{"formula": "CoNiSi₄(0001) surface", "sg": "R3̄m", "xc": "DFT-r2SCAN", "remark": "on the first side of (0001), S nearest to Si, H to Co", "dissociation barrier of adsorbed H₂S (r2SCAN) [eV]": 0.22, "dissociative adsorption barrier of gas-phase H₂S (r2SCAN) [eV]": 0.06, "H₂S dissociation TS energy (r2SCAN) [eV]": 0.062}
{"formula": "La2Pt6Al", "sg": "P-3m1", "case": "(0001) surface", "xc": "DFT-r2SCAN", "remark": "on (0001), S next to La, H to La and Pt", "dissociation barrier of adsorbed H₂S (r2SCAN) [eV]": 0.38, "H₂S dissociation TS energy (r2SCAN) [eV]": -0.043}
{"formula": "Pd3Pb", "sg": "Pm-3m", "case": "(111) surface", "xc": "DFT-r2SCAN", "remark": "on (111), next to Pd", "dissociation barrier of adsorbed H₂S (r2SCAN) [eV]": 0.30, "r2SCAN dissociative adsorption energy of H₂S (adjacent fragments) [eV]": -1.00, "H₂S dissociation TS energy (r2SCAN) [eV]": -0.42}
{"formula": "CrNi₂B₄(001) surface", "sg": "Immm", "xc": "DFT-r2SCAN", "remark": "on (001), next to Ni", "dissociation barrier of adsorbed H₂S (r2SCAN) [eV]": 0.58, "dissociative adsorption barrier of gas-phase H₂S (r2SCAN) [eV]": 0.03, "H₂S dissociation TS energy (r2SCAN) [eV]": 0.03}
{"formula": "SrPd2Zn3", "sg": "Cmcm", "case": "(100) surface", "xc": "DFT-r2SCAN", "remark": "on (100), S nearest to Sr, H to Zn", "dissociation barrier of adsorbed H₂S (r2SCAN) [eV]": 0.02, "H₂S dissociation TS energy (r2SCAN) [eV]": -0.546}
{"formula": "CrPd₅PtTe₂(001) surface", "sg": "I4mm", "xc": "DFT-r2SCAN", "remark": "on the PtTe side of (001), next to Pt", "dissociation barrier of adsorbed H₂S (r2SCAN) [eV]": 0.27, "H₂S dissociation TS energy (r2SCAN) [eV]": -0.17, "r2SCAN dissociative adsorption energy of H₂S (adjacent fragments) [eV]": -0.67}
{"formula": "La₂Pt₄AlSi₃(100) surface", "sg": "P4̄m2", "xc": "DFT-r2SCAN", "remark": "on the LaPt2AlSi side of (100), S nearest to La, H to Pt", "dissociation barrier of adsorbed H₂S (r2SCAN) [eV]": 0.22, "H₂S dissociation TS energy (r2SCAN) [eV]": -0.585}
{"formula": "LaPd₂Ga(101) surface", "sg": "Pnma", "xc": "DFT-r2SCAN", "remark": "on (101), S next to La, H to La and Pd", "dissociation barrier of adsorbed H₂S (r2SCAN) [eV]": 0.07, "H₂S dissociation TS energy (r2SCAN) [eV]": -0.66}
{"formula": "Pd₃B(001) surface", "sg": "Pnma", "xc": "DFT-r2SCAN", "remark": "on (001), next to Pd", "dissociation barrier of adsorbed H₂S (r2SCAN) [eV]": 0.12, "r2SCAN dissociative adsorption energy of H₂S (adjacent fragments) [eV]": -1.47, "H₂S dissociation TS energy (r2SCAN) [eV]": -0.64}
{"formula": "D024 ZrPd₃(0001) surface", "xc": "DFT-r2SCAN", "remark": "on the first side of (0001), S next to Zr, H to Pd and Zr", "dissociation barrier of adsorbed H₂S (r2SCAN) [eV]": 0.02, "H₂S dissociation TS energy (r2SCAN) [eV]": -0.66}
{"formula": "hexagonal YPdAl(112̄1) surface", "sg": "P6̄2m", "xc": "DFT-r2SCAN", "remark": "on the YPd side of (11−21), next to Y", "dissociation barrier of adsorbed H₂S (r2SCAN) [eV]": 0.08, "H₂S dissociation TS energy (r2SCAN) [eV]": -0.621}